Computed values

orthorhombic Ge1 Y1 (space group Cmcm, orthorhombic) by r²SCAN => average volume per atom 25 A^3/atom
tetragonal La2 Sb1 (space group I4/mmm, tetragonal) by r2SCAN+rVV10 => enthalpy of formation -0.9 eV/atom
monoclinic N13 Ti10 (space group C2/m, monoclinic) by r²SCAN => enthalpy of formation -1.7 eV/atom
rhombohedral Hg7 Mg8 Rh1 Te16 (space group R3m, rhombohedral) by r2SCAN+rVV10 => maximum local magnetic moment 1.38 μ_B, magnetization 0.00 T, energy of the lowest non-ferromagnetic order relative to the ferromagnetic state -91 meV per magnetic atom
YBi2Cu3O3Se3 (space group Pmmn), (201) surface by r²SCAN => surface energy 0.6 J/m²
orthorhombic Cs1 Ga1 Hf1 Si9 Te2 Ti4 Zr1 (space group Pmmm, orthorhombic) by r2SCAN+rVV10, for its lowest face => surface energy 0.26 J/m², work function Φ 2.09 eV
monoclinic Cu6 Mn1 O32 Pb1 W8 (space group C2, monoclinic) by r2SCAN+U => theoretical density 7.95 g/cm³
orthorhombic Li4 Mg1 O3 (space group Imm2, orthorhombic) by HSE => enthalpy of formation -2.1 eV/atom
trigonal Ir2 Mg6 O9 (space group P-31m, trigonal) by r²SCAN => net spin moment 0.0 μB per atom
Pd5Ag4Al (space group Cmmm), (010) surface by r²SCAN => work function Φ 4.3 eV
rhombohedral B2 Br24 Cl6 F8 Ga1 Rb31 (space group R3m, rhombohedral) by HSE => calculated band gap Eg 4.9 eV
cubic Co1 Ge4 Ni3 Zr4 (space group P-43m, cubic) by r²SCAN => theoretical density 7.32 g/cm³, formation energy with respect to competing phases 43 meV atom⁻¹, cohesion energy 5.52 eV/atom, DOS at the Fermi level 0.27 per eV per atom
trigonal Al2 C1 S1 (space group P-3m1, trigonal) by r²SCAN => calculated smallest valence-to-conduction band separation at the same k-point 3.57 eV
rhombohedral Ca3 O24 Rb2 Si4 Te4 (space group R-3, rhombohedral) by r2SCAN+rVV10 => average volume per atom 12 A^3/atom
tetragonal Ca2 Cs7 H11 (space group I4/mmm, tetragonal) by r2SCAN+rVV10 => enthalpy of formation -0.4 eV/atom
monoclinic Hf1 O10 Ti1 Tl4 (space group P21/m, monoclinic) by HSE => average volume per atom 13 A^3/atom